Q: What does PBEsol give for α-In2Se3-like monolayer Ga2Se3 (relaxed from a polar start, fourfold metal below and sixfold above) (remark: not checked against measurements)?
A: The valence band maximum with respect to the top-surface vacuum level is -6.016 eV and the E_CBM w.r.t. the vacuum above the top surface is -5.005 eV.

Task: estimate the PBEsol ΔSCF on r2SCAN geometries result for a complex of N replacing As and an As-on-Ga antisite in zinc blende GaAs in #216 (charge 0, atom: As with 3 As at 2.49 Å and 1 N at 3.00 Å, part of the defect) (remark: such values missed their lab check; one k-point can split like atoms by about 0.3 eV; less sure, as charge may have moved towards the hole).
Answer: As 3d XPS chemical shift relative to the defect-free host 0.87 eV

Task: estimate the r2SCAN ΔSCF on r2SCAN+rVV10 geometries result for a surface Ru atom (bonded to H, O and 9 Ru, and to O of the adsorbate; 1.0 Å below the adsorbate-free surface's top heavy atom) beside the adsorbed product of the step H2O → OH* + H* (H2O dissociates at a bond to H) on Ru(0001), with a quarter layer of O in hcp hollows (2×2) (coverage 0.99 per nm²) (remark: the product may have lower forms).
Answer: BE(Ru 3d5/2) relative to the Fermi edge with single-line experimental calibration 280.25 eV, ΔEB(Ru 3d5/2) relative to the substrate line 0.25 eV, initial-state Ru 3d5/2 chemical shift referenced to the substrate signal 0.32 eV and final-state relaxation term in BE(Ru 3d5/2) − BE(substrate Ru 3d5/2) -0.07 eV

Q: What does r2SCAN on r2SCAN+rVV10 geometries give for an N atom (in C2H6N; bonded to 2 C, and to Al of the surface) of the adsorbed product of the step SiMe3(NMe2) → SiMe3* + NMe2* on pristine α-Al2O3(0001) (θ = 0.73 nm⁻²) (remark: the product may have lower forms)?
A: The N Bader charge (ground state) is -1.46 e, the final-state partial charge on N from Bader analysis, including the charge of the core hole is -1.29 e and the adsorbate's uptake of Bader electrons in response to core ionisation (overstates the charge transfer) is 0.13.

Task: estimate the ωB97M-V//ωB97X-D3(BJ) result for gaseous TaF5(NMe3) (name: pentafluoro(trimethylamine)tantalum) (remark: not checked against measurements).
Answer: vertical ionisation energy (VIE) 11.38 eV, IP_ad (cation is a complex of weakly interacting fragments) 8.90 eV, adiabatic EA 0.52 eV and anion vertical detachment energy 1.26 eV

Task: estimate the LC-ωPBE-D3(BJ)/SMD//B3LYP-D4 result for the cleavage of the Si–N bond of Si(OH)2-NH in cyclic Si(OH)2NH(SiH2NH), a cluster model for silicon nitride, by aqueous OH⁻ (1 M etchant, 3 more waters treated explicitly, associative channel) (remark: this method missed its lab check; the change with temperature is unreliable; ωB97M-V's Si-N barriers are far below those from measured etch rates).
Answer: lg(k/s⁻¹) per bond from Eyring theory at 80 °C and c(etchant) = 1 mol/L 4.2

Task: estimate the r²SCAN result for an O atom (of a hydroxyl; neighbours Zn at 1.96 Å (which has 4 O), Zn at 2.28 Å (5 O), In at 2.53 Å (6 O); H at 0.968 Å; 0.97 Å from the defect) at interstitial H (charge -1; as a hydroxyl; nearest metals Zn at 2.5 Å, In at 2.6 Å, Ga at 2.6 Å, Zn at 2.6 Å and Zn at 2.7 Å) in amorphous In-Ga-Zn oxide (In:Ga:Zn = 2:1:2) (remark: such values missed their lab check; a learned potential made the glass; it may ionize in a larger cell; metals trap two of the electrons, and in HSE06 such forms are almost never as stable as charge +1).
Answer: oxygen-17 quadrupolar coupling C_Q -6.74 MHz and EFG asymmetry parameter η 0.68

Q: What does r²SCAN give for a Ga atom (bonded to 6 O; 3.16 Å from the defect) at interstitial H (charge +1; as a hydroxyl; nearest metals Ga at 2.4 Å, Zn at 2.6 Å, In at 2.7 Å, Ga at 2.8 Å and In at 2.9 Å) in amorphous In-Ga-Zn oxide (In:Ga:Zn = 2:2:1) (remark: such values missed their lab check; a learned potential made the glass)?
A: The ⁷¹Ga quadrupolar coupling constant C_Q is -3.1 MHz and the EFG asymmetry parameter η is 0.47.

Q: What does PBE0-D3(BJ)//ωB97X-D3(BJ) give for gaseous ZrClI (name: chloroiodozirconium) (remark: not checked against measurements; a ground state's spin is unsure; probably a little low, as the bonds to iodine come out too short)?
A: The anion vertical detachment energy is 1.38 eV.

Q: What does PBEsol give for wurtzite GaN with 4.17% Zn and 4.17% Si on the cation sublattice (fully relaxed, single Ga44Zn2Si2N48 SQS) (remark: not checked against measurements)?
A: The a lattice parameter is 3.174 angstrom and the unit-cell edge c is 5.176 angstrom.

Task: estimate the HSE06 on r2SCAN geometries result for an O atom (bonded to 4 Zn at 1.89 to 1.96 Å) in amorphous gallium zinc oxide with an atomic Ga:Zn ratio of 1:5 (melt-quench model no. 1, without defects) (remark: such values missed their lab check; a learned potential made the glass).
Answer: oxygen-17 quadrupolar coupling C_Q -1.27 MHz

Q: What does ωB97X-D3(BJ) give for gaseous Si(SiMe3)Cl3⁺ (doublet, cation of: trichloro(trimethylsilyl)silane)?
A: The energy of zero-point vibrations is 3.192 eV.

Q: What does r²SCAN give for an interstitial Al atom in WO3 in #14?
A: The Bader charge of the Al atom in charge state +3 is 2.60 e.

Task: estimate the r²SCAN result for L21 ScNi2Ga (remark: not checked against measurements).
Answer: fraction of the Fermi surface area on open sheets 98 % and relative Fermi surface area of closed hole-like pockets 2 %

Task: estimate the ωB97X-D3(BJ) result for the product-side complex on the gas-phase ligand-exchange pathway from Zn(C2H5)2 + AlH3 to ZnH(C2H5) + AlH2(C2H5) (in the singlet electronic state).
Answer: aluminum–carbon distance for the bond that the reaction forms 1.96 angstrom and Mayer bond order of the Al–C bond formed in the reaction 1.04

Q: What does PBEsol on r2SCAN geometries give for interstitial Ti in amorphous Ru70Ta30 (relaxed from the largest voids, site-averaged) (remark: not checked against measurements; a learned potential made the glass)?
A: The insertion energy relative to bulk Ti is -0.83 eV.

Q: What does r²SCAN give for an interstitial O atom in Ta in #229 (O at its preferred site, with 6 Ta in its coordination shell) (remark: rough, from a coarse k-mesh)?
A: The defect relaxation volume is 6.7 Å^3.

Task: estimate the PBEsol (partly with r2SCAN force constants) + T-matrix and Boltzmann transport result for interstitial Cr in diamond cubic Si in Fd-3m (charge +1, 5 unpaired electrons, no free-carrier scattering, 1e20 defects/cm³) (remark: the same calculation in r2SCAN missed its lab check on dopants that give free carriers; leaves out scattering by the defect's spin or reorientation).
Answer: phonon thermal conductivity at 300 K including only the defect's force-constant perturbation and not its mass 111 W/mK

Task: estimate the DD-PBE0 on HSE06 geometries result for Fe replacing Si in β-Si3N4 in #176 (charge +1, spin 5/2, about Cs symmetry, nucleus: Si with 4 N at 1.72 to 1.74 Å, 3.1 Å from the atom with the most spin, mean of 2 alike) (remark: a state with opposed spins is lower; not HSE06's ground state; the isotropic part lacks core polarization).
Answer: ²⁹Si a_iso -4.82 MHz and ²⁹Si anisotropic hyperfine parameter b (with A∥ = a + 2b) -0.54 MHz

Q: What does ωB97M-V//ωB97X-D3(BJ) give for the gas-phase dissociation InO⁺ (in loosely held pieces) → In + O⁺ (remark: not checked against measurements; unsure, as CCSD(T) disagrees)?
A: The ΔE of dissociation at 0 K is 8.23 eV.

Task: estimate the r2SCAN + harmonic transition-state theory result for regular Hf-O bond near the a-HfO2/a-InGa3Zn2O8 interface (1.7 Å into the amorphous HfO2 from interface 1, total charge 0, reaction: Hf-O + H2 → Hf-H + H-O) (remark: one path at one site in one model; only H's modes are counted; no tunnelling; not checked against measurements).
Answer: H/D KIE for the forward step at 125 °C 2.0, H/D KIE for the forward step at 400 °C 1.9, deuterium kinetic isotope effect (kH/kD) for the backward reaction at 125 °C 3.7 and deuterium kinetic isotope effect (kH/kD) for the backward reaction at 400 °C 2.4

Task: estimate the PBEsol result for polar orthorhombic (Pca2_1) Hf0.5Zr0.5O2, Al on 6.25% of cation sites, Ga on 6.25% of cation sites, compensating O vacancies on 3.12% of O sites (cell and ions relaxed to zero stress, single Hf14Zr14Al2Ga2O62 SQS cell, single-domain state, 1 along the long axis, 3 along P measured from the fluorite phase) (remark: not checked against measurements; the polar phase is strongly distorted).
Answer: piezoelectric constant e33 -1.42 C m⁻², piezoelectric constant e31 -1.32 C m⁻², piezoelectric constant e32 -1.38 C m⁻², piezoelectric constant e15 -0.15 C m⁻² and piezoelectric constant e24 0.73 C m⁻²

Task: estimate the PBEsol result for lutetium-doped wurtzite Al0.67Sc0.33N (4.17% of cation sites) (zero external stress, single Al30Sc16Lu2N48 SQS cell, concerted ferroelectric switching via layered hexagonal geometry) (remark: not checked against measurements).
Answer: polarisation switching barrier 50.5 meV per formula unit, ΔE between final and initial polarization states, E_final − E_initial, with dopants kept on their original sites 1.0 meV per formula unit and spontaneous polarization Ps (half the switched charge along c) 103.5 μC cm⁻²

Q: What does rev-vdW-DF2//r2SCAN+rVV10 give for the reaction [C4H9S]* + MoCp2H2 → H* + [C4H9S]MoH(C5H5)2 (MoCp2H2 = bis(cyclopentadienyl)dihydridomolybdenum) at a full inhibitor layer of butanethiol (bound by BuSH → C4H9S* + ½ H2; 5.9 per nm²) on Mo(110) (clean surface) (in-plane cell area 1.54 nm²) (remark: not checked against measurements; a higher saddle may lie on the way; other bonds change too; the top may be a constrained point on the way into the layer)?
A: The transition-state energy relative to the separated reactants is 5.07 eV.